Computed values

LuTiSi [P4/nmm, no. 129]
functional: MACE-MPA-0 (machine-learned potential)
volume per atom: 19.3 Å³/atom

AgCrF3 [I4/mcm, no. 140], magnetic ordering: ferromagnetic
functional: DFT-PBEsol
volume per atom: 12.7 Å³/atom

TaWS2Se2, sheet
functional: DFT-PBE
remark: doubtful: it includes the strain energy of another functional's geometry
enthalpy of formation: -0.79 eV/atom

GeCSi6 [Pm, no. 6]
functional: GFN1-xTB (tight binding)
volume per atom: 19.2 Å³/atom